Computed values

rev-vdW-DF2 predicts that adsorbed (CH₃)₃CNH₂ on a ruthenium (0001) surface already covered with 1.3 ethylbenzene molecules per square nanometer (1.59 nm² cell, PhEt: ethylbenzene) (remark: this method missed its lab check on clean surfaces; the clean surface's cell may differ in width) has a weakening of adsorption relative to the clean surface (positive if weaker) of 0.24 eV.
r2SCAN+rVV10//rev-vdW-DF2 gives SiH₄ adsorbate on CoSi₂(111) (Si termination) precovered with diisopropylacetamidinate at 1.3 nm⁻² (1.49 nm² cell, iPr-amd: N,N'-diisopropylacetamidinate) (remark: the same calculation in rev-vdW-DF2 missed its lab check on clean surfaces; the clean surface's cell may differ in width) a weakening of adsorption relative to the clean surface (positive if weaker) of -0.03 eV.
r2SCAN+rVV10//rev-vdW-DF2 predicts that OH adsorbed on the MeCp-precovered Rh(111) surface (1.9 MeCp/nm²) (lateral cell area: 1.57 nm²) (remark: the same calculation in rev-vdW-DF2 missed its lab check on clean surfaces; the slab's lower magnetic state isn't used; the clean surface's cell may differ in width) has a weakening of adsorption relative to the clean surface (positive if weaker) of 0.03 eV.
RPBE//rev-vdW-DF2 predicts that the TiCl₄ adsorbate on the Si termination of TiSi₂(111) (C54 structure) with an existing iodine adlayer of 5.9 atoms nm⁻² (lateral cell area: 1.36 nm²) (remark: the same calculation in rev-vdW-DF2 missed its lab check on clean surfaces; the layer has a lower arrangement that the search missed; it binds differently on the clean surface) has a weakening of adsorption relative to the clean surface (positive if weaker) of -0.21 eV.
r2SCAN+rVV10//rev-vdW-DF2 predicts that atomic H adsorbed on Ni/Si-terminated NiSi(111) precovered with 1.9 dmap per nm² (1.54 nm² cell, dmap: 1-dimethylamino-2-propoxide) (remark: the same calculation in rev-vdW-DF2 missed its lab check on clean surfaces; the layer rearranges into a lower form than its reference; the clean surface's cell may differ in width) has a weakening of adsorption relative to the clean surface (positive if weaker) of -0.02 eV.
RPBE//rev-vdW-DF2 gives SiH3 adsorbed on Mo(321) precovered with 1.8 acac per nm² (1.67 nm² cell, acac: acetylacetonate) (remark: the same calculation in rev-vdW-DF2 missed its lab check on clean surfaces; the layer has a lower arrangement that the search missed; the clean surface's cell may differ in width) a weakening of adsorption relative to the clean surface (positive if weaker) of -0.09 eV.
r2SCAN+rVV10//rev-vdW-DF2 predicts that AlCl3 adsorbed on Al/Sc-terminated Al3Sc(111) precovered with 8.6 Cl per nm² (1.16 nm² cell) (remark: the same calculation in rev-vdW-DF2 missed its lab check on clean surfaces; an adsorbed state may be short-lived; it binds differently on the clean surface) has a weakening of adsorption relative to the clean surface (positive if weaker) of 1.47 eV.
r2SCAN+rVV10//rev-vdW-DF2 predicts that Ir(CO)3 adsorbed on Ir(111) precovered with 6.2 CH3C per nm² (1.61 nm² cell) (remark: the same calculation in rev-vdW-DF2 missed its lab check on clean surfaces; the clean surface's cell may differ in width) has a weakening of adsorption relative to the clean surface (positive if weaker) of 0.64 eV.
r2SCAN+rVV10//rev-vdW-DF2 predicts that SiH₄ on the Si-terminated tetragonal WSi₂(112) surface at an initial W coverage of 18.5 atoms/nm² (lateral cell area: 1.24 nm²) (remark: the same calculation in rev-vdW-DF2 missed its lab check on clean surfaces; an adsorbed state may be short-lived; it may split as it lands; the layer is metastable; it binds differently on the clean surface) has a weakening of adsorption relative to the clean surface (positive if weaker) of -2.85 eV.
optB88-vdW//rev-vdW-DF2 gives SiH₃CH₃ adsorbed on Cl-precovered (9.1 nm⁻²) Si-terminated NbSi₂(101̄2) (lateral cell area: 1.53 nm²) (remark: the same calculation in rev-vdW-DF2 missed its lab check on clean surfaces; the surface itself rearranges; an adsorbed state may be short-lived; the layer has a lower arrangement that the search missed; the search may have missed a lower arrangement of the layer; may include a further rebuilding of the surface; it binds differently on the clean surface) a weakening of adsorption relative to the clean surface (positive if weaker) of 0.22 eV.
optB88-vdW//rev-vdW-DF2 predicts that AlH(CH3)2 adsorbed on Al-terminated θ-CuAl2(001) precovered with 2.2 Me-amd per nm² (1.83 nm² cell, Me-amd: N,N'-dimethylacetamidinate) (remark: the same calculation in rev-vdW-DF2 missed its lab check on clean surfaces; the layer has a lower arrangement that the search missed; the clean surface's cell may differ in width) has a weakening of adsorption relative to the clean surface (positive if weaker) of -0.58 eV.
rev-vdW-DF2 gives AlH3(N(CH3)3) adsorbed on Al/Ir-terminated IrAl(110) precovered with 3.9 Al per nm² (lateral cell area: 1.02 nm²) (remark: this method missed its lab check on clean surfaces; the surface itself rearranges; it may split as it lands) a weakening of adsorption relative to the clean surface (positive if weaker) of 1.69 eV.